Simulation summary

Nb2Se3 (P2_1/m, no. 11) by r²SCAN+D3(BJ)-ATM → E_form -1.01 eV atom⁻¹
ordered Sr2Zr0.5Ti0.5MnO6 (I4/mmm, no. 139) by PET-OMat-S (machine-learned potential) (remark: not the ground state) → Voigt–Reuss–Hill shear modulus 93.30 GPa, Hill Young's modulus E_H 229.4 GPa, ω_max(Γ) of the simulation cell 846.0 1/cm
NiCu3 (Cmmm, no. 65), neutral Cu on the Ni site (Cu_Ni), in the copper-rich limit, using a cell of 32 atoms by DFT (PBEsol) → defect formation enthalpy ΔH_f -0.02 eV
ordered YSc0.5Al0.5N2 (R-3m, no. 166), neutral Y vacancy (V_Y), 32-atom supercell, elemental reference states by DFT (PBE) → defect formation enthalpy ΔH_f 7.91 eV
BaAlGe (P-6m2), Sn substituting for Al, under +2.25% of biaxial strain in the (0001) plane (on the ordered crystal's own axes), 1 in 8 by WC → density of states N(E) averaged over approximately E_F ± 0.4 eV 0.537 states/eV per atom
ordered InAs0.6Sb0.4 (100) surface (I-4m2, no. 119), film thickness 8.9 Å by DFT (PBEsol) → E_vac − E_VBM 4.63 eV
NiSi2 (110) surface (Fm-3m, no. 225), film thickness 11.4 Å by DFT (PBEsol) → work function 4.68 eV [observed: NiSi2 (Fm-3m): work function 5.03 eV]
GeBiSbSe4 (R3m), sheet, 1 layer by optB88-vdW (remark: doubtful) → E_vac − E_VBM 5.17 eV